the reaction H2O2* → 2 OH* on Rh(111) precovered with 1.3 hfac per nm² (1.57 nm² cell, hfac: hexafluoroacetylacetonate) was studied in harmonic transition-state theory on RPBE//rev-vdW-DF2 (remark: the saddle is mainly another motion than the bond's breaking), where its base-10 logarithm of the per-site reverse rate constant in s⁻¹ at 300 °C and unit coverages equals -8.3.
H loss from adsorbed Si$_{2}$H$_{6}$ to give SiH$_{3}$SiH$_{2}$* and H* on the Ni/Si termination of NiSi(111) after preadsorption of 1.7 CH$_{2}$CHCH$_{2}$/nm² (1.16 nm² cell) was studied in harmonic transition-state theory on r²SCAN+rVV10//rev-vdW-DF2 (remark: the same calculation in rev-vdW-DF2 missed its lab check on clean surfaces' barriers), where its base-10 logarithm of the per-site reverse rate constant in s⁻¹ at 300 °C and unit coverages equals 0.6 and its common logarithm of the reaction probability per surface collision from the gas phase at 300 °C, layer blocking not included equals 0.0.
Within harmonic transition-state theory on RPBE//rev-vdW-DF2, the reaction Ru(PhEt)(chd)* → Ru(cyclo[CH2CHCHCHCHCH])(PhEt)* + H* on Ru(0001) (PhEt: ethylbenzene, chd: 1,3-cyclohexadiene) (remark: an adsorbate's ring lies on the surface, and has nearly left its metal) is found to have a base-10 logarithm of the per-site reverse rate constant in s⁻¹ at 300 °C and unit coverages of 0.7.